Computed values

Calculations on thermal ALD of Ru on Ru(0001) using Ru(CO)<sub>5</sub> and H<sub>2</sub>O (doses: 10 Pa for 2 s then 100 Pa for 10 s, with 5 s purges) with a mean-field microkinetic model on rev-vdW-DF2 (worse than guessing on published processes) (remark: this model missed its lab check; the model has no sink for the precursor's carbon, so any that stays limits growth; unlimited, CVD-like growth from an endless supply of gas, with solid C favoured) yield a net Ru growth per cycle (200 °C) of 2000 atoms/nm², a net Ru growth per cycle (300 °C) of 130000 atoms/nm² and a net Ru growth per cycle (400 °C) of 130000 atoms/nm².
With a mean-field microkinetic model on RPBE//rev-vdW-DF2 (worse than guessing on published processes), we obtain for thermal ALD of RuSi on Ru/Si-terminated CsCl-type RuSi(110) from Ru(EtCp)2, then SiH3Cl (doses: 10 Pa for 2 s then 100 Pa for 10 s, with 5 s purges) (remark: this model missed its lab check; growth from the precursor alone may be false; the model has no sink for the precursor's carbon, so any that stays limits growth; saturation is unsure, as dense layers rebuild the surface; no growth of RuSi; that may be false, as this functional puts deposition too far uphill) a net Ru growth per cycle (100 °C) of 0.00 atoms/nm², a net Si growth per cycle (100 °C) of 0.00 atoms/nm², a net Ru growth per cycle (200 °C) of 0.00 atoms/nm², a net Si growth per cycle (200 °C) of 0.00 atoms/nm², a net Ru growth per cycle (300 °C) of 0.00 atoms/nm² and a net Si growth per cycle (300 °C) of 0.00 atoms/nm².